* an O vacancy near the interface of Al2O3 on Al0.25Ga0.75N(0001), 4.8 Å into the amorphous Al2O3 from interface 1, the Ga face, (0001), of Al0.25Ga0.75N against Al2O3, at a site bonded to 3 Al: DFT-r2SCAN (remark: one site in one model; the same calculation in HSE06 missed its lab check) transition level above valence band of Al0.25Ga0.75N (+1/0) 2.05 eV